formula	symmetry	case	theory	remark	frequency of the lowest phonon-scattering resonance, sharp or broad, determined from scattering phase shifts [THz]
tetragonal rutile O₂Sn	-	point defect Cuᵢ, net charge: +2, unpaired electrons: 1	r²SCAN + T-matrix	not checked against measurements; the defect's scattering is probably a little low; a charged defect's resonance can depend on the cell's size; leaves out scattering by the defect's spin or reorientation	2.4
4H-CSi	-	point defect Pᵢ, 4H structure, net charge +3	PBEsol (partly with r²SCAN force constants) + T-matrix	not checked against measurements; the defect's scattering is probably a little low; a charged defect's resonance can depend on the cell's size; from a small supercell, whose images affect the defect strongly; the force constants are rough	7.0
zinc indium gallium oxide ZnInGaO₄	R3m	vacant O lattice site, ordered model, O site with 1 Ga and 3 Zn neighbors, q = 0	PBEsol (partly with r²SCAN force constants) + T-matrix	not checked against measurements; the real, disordered material conducts heat much less well; a lower structure may have been missed; this charge state may not be the stable one	2.1
aluminum nitride AlN	-	point defect Auᵢ, in the q = +1 charge state	r²SCAN + T-matrix	not checked against measurements; the defect's scattering is probably a little low; a charged defect's resonance can depend on the cell's size; rough, as an atom is too loosely held to be harmonic	0.81